DFT results

ZrTiN2 (P4/mmm), pressure: 3 GPa / DFT-PBEsol / lattice parameter a 3.111 Å / cell parameter along the c axis 4.379 Å / crystallographic density Dx 6.546 g/cm^3 / average nearest-neighbor distance 2.190 Å / shortest Zr–X distance (X in the first shell) 2.190 Å / maximum distance from Zr to its first-shell neighbors 2.200 Å
GeSiO4 (P21/c), ε_biax = -2.4% in the (010) plane / rigid-ion Morse (force field) / ΔE vs. the undeformed cell 19.09 meV per atom / direction-averaged in-plane stress σip (positive for tension) -14.70 GPa